DFT results

1. InGa4P4Sb (Imm2, No. 44): PET-MAD-S 1.6+D3(BJ) (machine-learned potential) volume 22 Å³/atom
2. BaAg2Pd (Cmcm, No. 63): PET-MAD-S 1.6 (machine-learned potential) volume 25 Å³/atom
3. In4AlP4Sb (Imm2, No. 44), under biaxial strain of +3% in the (001) plane: PET-MAD-S 1.6 (machine-learned potential) volume 27 Å³/atom
4. ScAg2InS4 (P2/m): HSE06 volume 24 Å³/atom
5. HfZr4N5 (I4/mmm, No. 139), under biaxial strain of -2.4% in the (001) plane: LDA volume 11 Å³/atom
6. HfCr4Zn3 (P4/mmm, No. 123): PET-OMat-S (machine-learned potential) (remark: not the ground state) volume 15 Å³/atom
7. BaAg2GeSSe3 (Cm, No. 8), uniaxial strain ε = -0.75% along [100]: PBEsol volume 25 Å³/atom
8. Ru3Te2 (R32, No. 155): PBEsol volume 19 Å³/atom